epsilon-In₂S₃, +1% equibiaxial strain in (101̄0), other strain components zero / PBEsol / elastic strain energy 2.315 meV atom⁻¹ / direction-averaged in-plane stress σip (positive for tension) 1.651 GPa
chalcopyrite AgInSe₂, under uniaxial strain of -1.5% in the [110] direction / PBEsol / elastic strain energy 0.824 meV atom⁻¹ / longitudinal stress in uniaxial tension (+) or compression (−) -0.639 GPa
InS₃Si [P3̄1m], under biaxial strain of +0.5% in the (0001) plane / r2SCAN+D3(BJ) / elastic strain energy 0.557 meV atom⁻¹ / direction-averaged in-plane stress σip (positive for tension) 0.813 GPa
TaAsO5 [P4/nmm], -2.4% uniaxial strain along [110] / PBEsol / elastic strain energy 3.455 meV atom⁻¹ / longitudinal stress in uniaxial tension (+) or compression (−) -3.540 GPa
S₂Te [C2], under biaxial strain of +3.6% in the (100) plane / r2SCAN+D3(BJ) / elastic strain energy 10.66 meV atom⁻¹ / direction-averaged in-plane stress σip (positive for tension) 1.778 GPa
GeSiSn [P3m1], +2% equibiaxial strain in (0001), other strain components zero / GFN1-xTB (tight binding) / elastic strain energy 8.820 meV atom⁻¹ / direction-averaged in-plane stress σip (positive for tension) 2.583 GPa
CMgO₃ [P321], under uniaxial strain of +2% in the [0001] direction / MS0 / elastic strain energy 1.513 meV atom⁻¹ / longitudinal stress in uniaxial tension (+) or compression (−) 2.994 GPa
Bi₂In₄PSb [I4̄], under biaxial strain of +3% in the (001) plane / vdW-DF3-opt2 / elastic strain energy 9.244 meV atom⁻¹ / direction-averaged in-plane stress σip (positive for tension) 1.379 GPa
Al₂InN₄Sc [R3m], under biaxial strain of +1% in the (0001) plane / PET-OMat-S (machine-learned potential) / elastic strain energy 3.103 meV atom⁻¹ / direction-averaged in-plane stress σip (positive for tension) 4.768 GPa
GeSi₃ [P6̄m2], -3% equibiaxial strain in (0001), other strain components zero / r2SCAN / elastic strain energy 30.14 meV atom⁻¹ / direction-averaged in-plane stress σip (positive for tension) -8.205 GPa
AgAl₂NiRu [I4mm], under biaxial strain of +1.5% in the (001) plane / r2SCAN / elastic strain energy 4.752 meV atom⁻¹ / direction-averaged in-plane stress σip (positive for tension) 3.726 GPa
Al₂GaP₃ [P3m1], -2.4% [0001] uniaxial strain, lateral dimensions fixed / r2SCAN / elastic strain energy 7.120 meV atom⁻¹ / longitudinal stress in uniaxial tension (+) or compression (−) -4.571 GPa
Cd4SSe2Te [R3m], +2% biaxial strain in the (10-10) plane, other dimensions held / Stillinger-Weber (force field) / elastic strain energy 8.451 meV atom⁻¹ / direction-averaged in-plane stress σip (positive for tension) 2.303 GPa
Ag₂GeS₂Te [Cmc2₁], shear strain of +4.5% between the [010] and [001] directions / PET-MAD-S 1.6 (machine-learned potential) / elastic strain energy 1.906 meV atom⁻¹ / shearing stress 0.502 GPa
CsO₃RbSn₂ [R3̄m], -2.4% equibiaxial strain in (101̄0), other strain components zero / r2SCAN+D3(BJ) / elastic strain energy 6.320 meV atom⁻¹ / direction-averaged in-plane stress σip (positive for tension) -1.833 GPa
TaCo2Al [Fm-3m], -0.75% biaxial strain in the (001) plane / SevenNet-0 (machine-learned potential) / elastic strain energy -0.209 meV atom⁻¹ / direction-averaged in-plane stress σip (positive for tension) 0.374 GPa
rock-salt MgSe, under biaxial strain of -2% in the (001) plane / r2SCAN / elastic strain energy 7.884 meV atom⁻¹ / direction-averaged in-plane stress σip (positive for tension) -3.220 GPa
Pd, under biaxial strain of -0.75% in the (111) plane / PET-MAD-S 1.6 (machine-learned potential) / elastic strain energy 1.416 meV atom⁻¹ / direction-averaged in-plane stress σip (positive for tension) -2.113 GPa
alpha-cristobalite O₂Si [P4₁2₁2], under biaxial strain of +1% in the (100) plane / PBEsol / elastic strain energy -0.018 meV atom⁻¹ / direction-averaged in-plane stress σip (positive for tension) 0.362 GPa
AgAlS₂ [P3m1], under biaxial strain of -0.8% in the (112̄0) plane / SOGGA / elastic strain energy 1.360 meV atom⁻¹ / direction-averaged in-plane stress σip (positive for tension) -1.488 GPa
rock-salt ScN [Fm-3m], +4.5% uniaxial strain along [111], other dimensions held / PET-MAD-S 1.6 (machine-learned potential) / elastic strain energy 29.16 meV atom⁻¹ / longitudinal stress in uniaxial tension (+) or compression (−) 18.01 GPa
3C-CSi [F4̄3m], under biaxial strain of +1.5% in the (111) plane / GFN1-xTB (tight binding) / elastic strain energy 7.590 meV atom⁻¹ / direction-averaged in-plane stress σip (positive for tension) 7.018 GPa
In₂N₃Sc [P3̄m1], under biaxial strain of -0.5% in the (0001) plane / SOGGA / elastic strain energy 0.890 meV atom⁻¹ / direction-averaged in-plane stress σip (positive for tension) -2.162 GPa
NaCl-type SeSn, under uniaxial strain of -3% in the [111] direction / r2SCAN / elastic strain energy 3.930 meV atom⁻¹ / longitudinal stress in uniaxial tension (+) or compression (−) -1.501 GPa
Al₂As₃In₂P [R3m], shear strain of +2.25% between the [11̄00] and [112̄0] directions / r2SCAN+D3(BJ)-ATM / elastic strain energy 1.600 meV atom⁻¹ / shearing stress 0.924 GPa
F₂Hg [Pnma], under uniaxial strain of +2% in the [100] direction / PET-OMAD-S+D3(BJ) (machine-learned potential) / elastic strain energy 0.948 meV atom⁻¹ / longitudinal stress in uniaxial tension (+) or compression (−) 1.177 GPa
CdMgS₂ [R3m], under uniaxial strain of -0.5% in the [0001] direction / r2SCAN / elastic strain energy 0.156 meV atom⁻¹ / longitudinal stress in uniaxial tension (+) or compression (−) -0.369 GPa
10H-SZn, under biaxial strain of -0.8% in the (0001) plane / LDA / elastic strain energy 1.300 meV atom⁻¹ / direction-averaged in-plane stress σip (positive for tension) -1.404 GPa
SrCaZrPbO6 [R3], +0.8% uniaxial strain along [1-100] / r2SCAN+rVV10 / elastic strain energy 0.511 meV atom⁻¹ / longitudinal stress in uniaxial tension (+) or compression (−) 1.479 GPa
InLa₇ [Fm3̄m], under uniaxial strain of +4.5% in the [110] direction / PET-MAD-S 1.6 (machine-learned potential) (remark: doubtful: this method may have relaxed the cell to another structure than the given one) / elastic strain energy -4.419 meV atom⁻¹ / longitudinal stress in uniaxial tension (+) or compression (−) 0.100 GPa
AuInTe2 [P1], -1.6% biaxial strain in the (001) plane / PBEsol / elastic strain energy 3.101 meV atom⁻¹ / direction-averaged in-plane stress σip (positive for tension) -1.065 GPa
Cr₃Si [Fm3̄m], under uniaxial strain of +1.6% in the [001] direction / SevenNet-0 (machine-learned potential) / elastic strain energy 0.900 meV atom⁻¹ / longitudinal stress in uniaxial tension (+) or compression (−) 1.571 GPa